DFT results

RPBE run on silicon (#227), ordered alloy with Ge substituting for 1 of 2 Si atoms, neutral SiGe cell of symmetry F-43m, in shear on (111) along [11-2], other stresses relaxed finished: τ_true(γ = 35%) = 6.15 GPa
r2SCAN meta-GGA run on aluminum nitride (#186), ordered alloy with Cd substituting for 1 of 8 Al atoms, wurtzite structure, neutral Al7CdN8 cell of symmetry P3m1, in shear on (10-10) along [-12-10], other stresses relaxed finished: τ_true(γ = 21%) = 15.6 GPa, τ_true(γ = 24.5%) = 15.9 GPa, τ_true(γ = 26.2%) = 15.6 GPa, τ_true(γ = 28%) = 14.1 GPa
RPBE run on tungsten (#229), in shear on (110) along [001], other stresses relaxed finished: τ_true(γ = 1.4%) = 1.97 GPa, τ_true(γ = 3.5%) = 4.86 GPa, τ_true(γ = 7%) = 9.50 GPa, τ_true(γ = 10.5%) = 13.9 GPa, τ_true(γ = 14%) = 17.5 GPa, τ_true(γ = 17.5%) = 20.5 GPa
RPBE run on ruthenium (#194), in shear on (10-10) along [0001], other stresses relaxed finished: τ_true(γ = 14%) = 16.9 GPa, τ_true(γ = 14.9%) = 16.3 GPa, τ_true(γ = 15.8%) = 14.9 GPa, τ_true(γ = 17.5%) = 9.31 GPa